Simulation summary

Formula, Symmetry, System, Functional, Remark, Net spin on the atom (in its Voronoi cell) [electrons]
diamond cubic silicon, -, "S at a substitutional site complexed with Ga at a substitutional site (SSi–GaSi), charge 0, spin 1/2, about C3v symmetry, nucleus: Si with 4 Si at 2.36 Å, 4.5 Å from the atom with the most spin, mean of 3 alike", DD-PBE0 on HSE06 geometries, probably depends on the cell's size, 0.001
cubic Y2O3, Ia-3, "F on O's site next to Zr on Y's site, charge +1, spin 1/2, on the Y site with 6 O at a mean 2.28 Å, about C1 symmetry, nucleus: O with 1 Zr at 2.25 Å and 3 Y at 2.29 to 2.34 Å, 2.25 Å from the atom with the most spin", r²SCAN on HSE06 geometries, -, 0.017
zinc-blende GaAs, F-43m, "Ti on Ga's site, charge 0, spin 1/2, about D2d symmetry, nucleus: Ga with 4 As at 2.45 to 2.46 Å, 4.01 Å from the atom with the most spin, mean of 4 alike", DD-PBE0 on HSE06 geometries, -, -0.002
hafnon (hafnium silicate), -, "Ti-on-Hf substitution complexed with a F-on-O substitution (TiHf–FO), charge -1, spin 1, about Cs symmetry, nucleus: Ti with 7 O at 2.11 to 2.36 Å, part of the defect and with the most spin", r²SCAN on HSE06 geometries, -, 1.691
m-zirconia, -, "Au-on-Zr substitution (AuZr), charge +2, spin 1/2, about C1 symmetry, nucleus: Au with 6 O at 1.96 to 2.07 Å, part of the defect, 2.89 Å from the atom with the most spin", DD-PBE0 on HSE06 geometries, -, -0.003
sapphire (alumina), -, "Y-on-Al substitution complexed with a C-on-Al substitution (YAl–CAl), charge +2, spin 1/2, about C1 symmetry, nucleus: Y with 6 O at 2.02 to 2.38 Å, part of the defect, 4.23 Å from the atom with the most spin", r²SCAN on HSE06 geometries, -, 0.003
zincblende Si0.5Ge0.5, -, "Ga-on-Si substitution complexed with a Ga-on-Si substitution (GaSi–GaSi), an ordered alloy, charge -1, spin 1/2, about C2v symmetry, nucleus: Si with 4 Ge at 2.40 Å, 9.92 Å from the atom with the most spin, mean of 2 alike", PBEsol on HSE06 geometries, the cell is far too small for this state, 0.011
monoclinic hafnium oxide, P21/c, "O monovacancy complexed with a Ba-on-Hf substitution (VO–BaHf), charge -1, spin 1/2, on the O site with 3 Hf at a mean 2.08 Å, about C1 symmetry, nucleus: Hf with 6 O at 1.99 to 2.24 Å, 3.59 Å from the atom with the most spin", DD-PBE0 on HSE06 geometries, -, 0.211